{"formula": "third transition state in the aqueous cleavage of the P-O bond of PO(OH)2-OSi(OH)3 (a cluster model of phosphosilicate glass) by HF with H3O⁺", "case": "3 further explicit waters, etchant at 1 mol/L, its parts already together, associative path; at this point: P-O breaks and H transfer", "xc": "ωB97M-V/SMD//B3LYP-D4", "P-O Wiberg bond order (bond to the leaving group)": 0.23, "intrinsic atomic orbital charge on the central P [e]": 2.29, "intrinsic atomic orbital charge on the leaving O [e]": -1.01}
{"formula": "solute PH(O)(OCH2CH3)-OCH2CH3 in liquid H2O", "case": "starting structure, before any attack on the bond at the dash", "xc": "ωB97M-V/SMD//B3LYP-D4", "P-O Wiberg bond order (bond to the leaving group)": 0.76, "intrinsic atomic orbital charge on the central P [e]": 1.97, "intrinsic atomic orbital charge on the leaving O [e]": -0.73, "HOMO energy [eV]": -11.055, "LUMO energy (may be a diffuse state) [eV]": 1.155}
{"formula": "intermediate in the aqueous cleavage of the P-O bond of [PH(O)2-OCH2CH3]⁻ by OH⁻", "case": "3 further explicit waters, etchant at 1 mol/L, associative path; at this point: adduct", "xc": "ωB97M-V/SMD//B3LYP-D4", "remark": "continuum solvation is poor at so high a charge", "P-O Wiberg bond order (bond to the leaving group)": 0.41, "intrinsic atomic orbital charge on the central P [e]": 1.89, "intrinsic atomic orbital charge on the leaving O [e]": -0.75}
{"formula": "second intermediate in the aqueous cleavage of the P-O bond of PO(OH)2-OPO(OH)2 (a cluster model of phosphosilicate glass) by HF2⁻", "case": "3 further explicit waters, etchant at 1 mol/L, associative path; at this point: adduct", "xc": "ωB97M-V/SMD//B3LYP-D4", "P-O Wiberg bond order (bond to the leaving group)": 0.51, "intrinsic atomic orbital charge on the central P [e]": 2.28, "intrinsic atomic orbital charge on the leaving O [e]": -0.99, "P-F Wiberg bond order (new bond)": 0.52}
{"formula": "third transition state in the aqueous cleavage of the P-O bond of PO(OH)2-OPO(OH)2 (a cluster model of phosphosilicate glass) by HF with H3O⁺", "case": "3 further explicit waters, etchant at 1 mol/L, its parts already together, associative path; at this point: P-O breaks and H transfer", "xc": "ωB97M-V/SMD//B3LYP-D4", "P-O Wiberg bond order (bond to the leaving group)": 0.25, "intrinsic atomic orbital charge on the central P [e]": 2.32, "intrinsic atomic orbital charge on the leaving O [e]": -1.04}
{"formula": "intermediate in the aqueous cleavage of the P-O bond of PO(OH)2-OSi(OH)3 (a cluster model of phosphosilicate glass) by acid hydrolysis with H3O⁺", "case": "3 further explicit waters, etchant at 1 mol/L, associative path; at this point: adduct", "xc": "ωB97M-V/SMD//B3LYP-D4", "P-O Wiberg bond order (bond to the leaving group)": 0.59, "intrinsic atomic orbital charge on the central P [e]": 2.24, "intrinsic atomic orbital charge on the leaving O [e]": -1.00}